DFT results

Q: What does r2SCAN give for YZrPb (space group P4/nmm)?
A: The V_zz(Y) is -3.82 ×10²¹ V/m², the η of the EFG at Y is 0.02, the V_zz(Zr) is 0.61 ×10²¹ V/m², the η of the EFG at Zr is 0.12, the Zr quadrupolar coupling constant C_Q (absolute value) is 2.61 MHz and the Zr NQR frequency ν_NQR (highest line) is 0.782 MHz.

Q: What does r2SCAN give for orthorhombic TmPtAl (space group Pnma, #62)?
A: The C_abs/V of a small sphere in water (400–700 nm) is 19 μm²/μm³ and the C_abs/V of a small sphere in water (700–1350 nm) is 5.1 μm²/μm³.

Task: estimate the r2SCAN result for orthorhombic Ca3MgPd3 (space group Cmcm, #63).
Answer: DOS(E_F) 0.36 per eV per atom

Task: estimate the r2SCAN result for orthorhombic La3PtN (space group Pnma, #62).
Answer: reflectance trough wavelength 430 nm and dip reflectance 25 %

Q: What does r2SCAN give for tetragonal Ti4VGa5 (space group P4/mmm, #123)?
A: The stiffness coefficient c11 is 221 GPa, the stiffness coefficient c12 is 50.6 GPa, the stiffness coefficient c13 is 86.8 GPa, the stiffness coefficient c33 is 203 GPa, the stiffness coefficient c44 is 117 GPa and the stiffness coefficient c66 is 46.2 GPa.

Q: What does r²SCAN+U give for triclinic Ca2TiWO6 (space group P-1, #2)?
A: The stiffness coefficient c24 is 4.6 GPa, the stiffness coefficient c25 is 2.3 GPa, the stiffness coefficient c26 is 1.8 GPa, the stiffness coefficient c34 is 38.5 GPa, the stiffness coefficient c35 is -16.3 GPa and the stiffness coefficient c36 is -24.6 GPa.

Task: estimate the r2SCAN result for rhombohedral Ag2Zr3OF12 (space group R-3m, #166).
Answer: calculated band-gap energy 3.54 eV

Q: What does r2SCAN give for Fe2Al (space group Cmcm) (remark: metallic, and in good metals electrons carry most of the heat)?
A: The K/μ is 2.78, the longitudinal speed of sound is 5.90 km/s, the v_t is 2.91 km/s, the average speed of sound is 3.27 km/s, the θ_Debye is 420 K and the κ_L,min is 1.2 W/(m·K).